- Cu₂CdZrS₂Se₂ (Fmm2): SevenNet-0 (machine-learned potential) E_f -0.66 eV per atom
- RhInSn (Ima2): HSE E_f -0.51 eV per atom
- ruthenium iridium silicide Ru₂IrSi₃ (P4/mmm): MS2 (remark: doubtful: it includes the strain energy of another functional's geometry) E_f -0.45 eV per atom
- W-Ni compound WNi₃ (Pm3̄n): LAK (remark: doubtful: it includes the strain energy of another functional's geometry) E_f 0.12 eV per atom
- NaLiAgAs (F-43m): PET-MAD-S 1.6 (machine-learned potential) E_f -0.42 eV per atom
- Mg2SiO4 (I-42d): r²SCAN+D3(BJ)-ATM E_f -3.05 eV per atom; vs lab value: Mg2SiO4 (forsterite, Pnma): formation enthalpy = -2170.4 kJ/mol (298.15 K)
- In₂B₂P₃Sb (R3m): r²SCAN E_f 0.05 eV per atom
- Ti₂Mo₂Se₅Te₃ (P3m1): optB88-vdW (remark: doubtful: it includes the strain energy of another functional's geometry) E_f -0.66 eV per atom
- Nb-Ru-Mo compound Nb₃Ru₂Mo (Amm2): HSE E_f -0.11 eV per atom
- magnesium yttrium iridium silicide Mg₃Y₃IrSi₂ (P6̄2m): HSE (remark: doubtful: it includes the strain energy of another functional's geometry) E_f -0.73 eV per atom
- H5NCl2 (Imm2): vdW-DF3-opt1 E_f -0.68 eV per atom
- Mg2Sb2O7 (C2/m): r²SCAN E_f -1.98 eV per atom
- Sc-Rh-Pd-Cu compound ScRhPdCu (Pmmm): vdW-DF3-opt1 E_f -0.69 eV per atom
- yttrium copper nickel phosphide YCuNiP₂ (I4̄m2): rSCAN E_f -0.89 eV per atom
- Ta3Ir2NiZnAl2 (Amm2): r²SCAN E_f -0.56 eV per atom
- Y2AuCu3 (P4mm): LAK (remark: doubtful: it includes the strain energy of another functional's geometry) E_f -0.30 eV per atom